Calculated properties

CdTe (F-43m) with In on 1.56% of the Cd sites (2.3×10²⁰ cm⁻³), periodic array of neutral dopants, at the undoped r2SCAN+rVV10 lattice
functional: r2SCAN
remark: not checked against measurements
change from spin-orbit coupling in the Fermi level's depth in the band (undoped host with as many electrons in rigid bands): 0.012 eV

In-site-doped InAs (F-43m) with 5.6×10²⁰ Hf atoms per cm³ (3.12% of that sublattice), neutral dopants in a periodic supercell, undoped r2SCAN+rVV10 lattice parameters
functional: r2SCAN
remark: not checked against measurements; dopant states pin the Fermi level, so the carrier count is an estimate
change from spin-orbit coupling in the Fermi level's depth in the band (undoped host with as many electrons in rigid bands): -0.001 eV

2H-MoSe2 (P63/mmc) with P on 1% of the Se sites (3.2×10²⁰ cm⁻³), bulk layered crystal, periodic array of neutral dopants, at the undoped r2SCAN+rVV10 lattice
functional: r2SCAN on r2SCAN+rVV10 geometries
remark: not checked against measurements
change from spin-orbit coupling in the Fermi level's depth in the band (undoped host with as many holes in rigid bands): 0.001 eV

Al-site-doped AlAs (F-43m) with 6.8×10²⁰ Mg atoms per cm³ (3.12% of that sublattice), regularly spaced neutral dopants, constrained to the pristine r2SCAN cell
functional: r2SCAN
remark: not checked against measurements
change from spin-orbit coupling in the Fermi level's depth in the band (undoped host with as many holes in rigid bands): 0.077 eV